compound; space group; method; result
HfTiSe2Te2; #164; r2SCAN+D3(BJ)+SOC; density of states within about 0.2 eV of the Fermi level 0.418 states/eV per atom
Ti3Ru4Cu; Pmmm; DFT (LDA); density of states within about 0.2 eV of the Fermi level 0.690 states/eV per atom
WMo2; #227; MGGAC; density of states within about 0.2 eV of the Fermi level 1.151 states/eV per atom
Zr2ZnIn; #65; DFT (LDA); "density of states within about 0.2 eV of the Fermi level 0.705 states/eV per atom; mean Fermi velocity 3.660 10⁵ m/s"